DFT results

Ru(0001) (clean surface), reaction Ru(PhEt)(Et-chd) → Ru(PhEt)* + Et-chd* (Ru(PhEt)(Et-chd) = (1-ethyl-1,4-cyclohexadiene)(ethylbenzene)ruthenium) at a full inhibitor layer of aniline (bound by aniline → C6H6N* + ½ H2; 1.9 per nm²), 1.57 nm² cell
functional: r2SCAN+rVV10
remark: not checked against measurements; an unconfirmed saddle; the inhibitors move aside, over an unknown barrier
transition-state energy (relative to the separated reactants): 1.23 eV
activation barrier (from the adsorbed state): 2.39 eV
shift of the transition-state energy by the inhibitor (inhibited less uninhibited surface, each at its best site): 3.34 eV

W(110) (clean surface), reaction HfCp(NMe2)3 → C11H22HfN3* + H* (by C-H scission; HfCp(NMe2)3 = (cyclopentadienyl)tris(dimethylamido)hafnium) at a full inhibitor layer of hexanethiol (bound by HexSH → C6H13S* + ½ H2; 6.1 per nm²), 1.48 nm² cell
functional: rev-vdW-DF2//r2SCAN+rVV10
remark: not checked against measurements; from a constrained structure, not a true saddle; other bonds change too; the inhibitors move aside, over an unknown barrier
transition-state energy (relative to the separated reactants): 11.81 eV
activation barrier (from the adsorbed state): 12.14 eV
shift of the transition-state energy by the inhibitor (inhibited less uninhibited surface, each at its best site): 14.47 eV

amorphous Al2O3 with 7.2 OH per nm², reaction O-H* + AlMe2(OiPr) → O-AlMe2* + iPrOH (AlMe2(OiPr) = isopropoxodimethylaluminium), 1.11 nm² cell
functional: ωB97M-V//r2SCAN+rVV10
remark: r2SCAN+rVV10 missed its lab check on barriers; an unconfirmed saddle; one patch of a glass that a learned potential made; the slab has a lower form
transition-state energy (relative to the separated reactants): -2.33 eV

Mo(110) (clean surface), reaction Ru(tmm)(CO)3 → C7H5O3Ru* + H* (by C-H scission; Ru(tmm)(CO)3 = tricarbonyl(trimethylenemethane)ruthenium) at a full inhibitor layer of butanal (bound by butanal → C4H7O* + ½ H2; 5.9 per nm²), 1.54 nm² cell
functional: r2SCAN+rVV10
remark: not checked against measurements; a higher saddle may lie on the way; an unconfirmed saddle; the inhibitors move aside, over an unknown barrier
transition-state energy (relative to the separated reactants): 2.92 eV
activation barrier (from the adsorbed state): 3.41 eV
shift of the transition-state energy by the inhibitor (inhibited less uninhibited surface, each at its best site): 8.10 eV

dried amorphous SiO2, with strained, exposed Si and 1.4 free OH per nm², reaction MoO2Cl2 → MoO2Cl2* (in which the surface's O-Si bond parts) at a full inhibitor layer of aniline (bound by aniline → C6H6N* + H*; 1.4 per nm²), less one molecule per cell,, 1.45 nm² cell
functional: rev-vdW-DF2//r2SCAN+rVV10
remark: not checked against measurements; an unconfirmed saddle; one patch of a glass that a learned potential made; the slab has a lower form
transition-state energy (relative to the separated reactants): -0.39 eV
activation barrier (from the adsorbed state): 0.33 eV

monoclinic ZrO2(-111), hydroxylated (4.5 bridging OH per nm²), reaction [C4H9O]* + Ru(tmm)(CO)3 → [C4H9O]Ru(tmm)(CO)2* + CO (Ru(tmm)(CO)3 = tricarbonyl(trimethylenemethane)ruthenium) at a full inhibitor layer of butanal (bound by butanal + H* → C4H9O*; 3.0 per nm²), less one molecule per cell,, 1.33 nm² cell
functional: rev-vdW-DF2//r2SCAN+rVV10
remark: not checked against measurements; an unconfirmed saddle
transition-state energy (relative to the separated reactants): 1.18 eV
activation barrier (from the adsorbed state): 1.96 eV

TiN(100) (clean surface), reaction [C4H9O3P]H* + MoOCl4 → [C4H9O3P]MoOCl3* + HCl at a full inhibitor layer of butylphosphonic acid (bound by BuPO3H2 → PC4H10O3* + ½ H2; 5.6 per nm²), 1.78 nm² cell
functional: rev-vdW-DF2//r2SCAN+rVV10
remark: not checked against measurements; from a constrained structure, not a true saddle; its electronic state is in doubt
transition-state energy (relative to the separated reactants): 5.29 eV

amorphous Si3N4, surface groups: 4.3 NH2/nm² + 4.3 NH/nm², reaction [C4H10N]H* + RuO4 → [C4H10N]ORuO2(OH)* at a full inhibitor layer of butylamine (bound by BuNH2 → C4H11N*; 1.7 per nm²), less one molecule per cell,, 1.16 nm² cell
functional: optB88-vdW//r2SCAN+rVV10
remark: not checked against measurements; a higher saddle may lie on the way; a lower path may exist; an unconfirmed saddle; its edge-sharing tetrahedra may be unusually reactive; one patch of a glass that a learned potential made; the slab has a lower form
transition-state energy (relative to the separated reactants): 0.07 eV

bare (001) face of TiSi2 in the C54 structure (Strukturbericht notation), reaction Ru(EtCp)(NC4H4) → Ru(EtCp)* + NC4H4* (Ru(EtCp)(NC4H4) = (ethylcyclopentadienyl)(pyrrolyl)ruthenium), 1.57 nm² cell
functional: rev-vdW-DF2//r2SCAN+rVV10
remark: r2SCAN+rVV10 missed its lab check on barriers; a higher saddle may lie on the way; the slab has a lower form
transition-state energy (relative to the separated reactants): -3.66 eV

OSG network (SiCOH) of composition Si22C22O33H66 with as many CH3 groups as silicon atoms, reaction Si-CH3 + HF → Si-F + CH4 of one molecule with one Si-CH3 bond, at one 1.84 Å bond picked as typical, with the attacked Si bonded to 3 O and 1 C, and the leaving C to 3 H and 1 Si at angles of 110°, 111° and 112° to the bond
functional: PBE0-D3(BJ) on r2SCAN+rVV10 geometries
remark: barely checked against measurements; the glass is a bond-switching model; probably about 0.2 eV too low, to judge by coupled cluster on molecules
transition-state energy (relative to the free gas and the empty glass): 1.59 eV
activation barrier (from the molecule's lowest state beside the bond): 2.01 eV

model native oxide of W: a-WO3, 4.1 OH nm⁻², reaction O-[C3H9Si]* + MoO2Cl2 → O-MoOCl2(O[C3H9Si])* at a full inhibitor layer of (dimethylamino)trimethylsilane (bound by SiMe3(NMe2) + H* → SiC3H9* + C2H7N; 2.7 per nm²), less one molecule per cell,, 1.46 nm² cell
functional: HSE06-D3(BJ)//r2SCAN+rVV10
remark: not checked against measurements; one patch of a glass that a learned potential made
transition-state energy (relative to the separated reactants): 0.72 eV
activation barrier (from the adsorbed state): 1.61 eV
reaction energy (from the separated reactants to the adsorbed products): -0.66 eV

Hf2Si2O5N2 in the amorphous state, reaction Hf-N + H2O → Hf-OH + H-N of one molecule with one Hf-N bond, lowest found in a search over such bonds
functional: r2SCAN+rVV10
remark: barely checked against measurements; a learned potential made the glass; probably about 0.2 eV too low, to judge by coupled cluster on molecules; the search is unsure in glasses with a metal; the attacked bond doesn't fully break
transition-state energy (relative to the free gas and the empty glass): -0.72 eV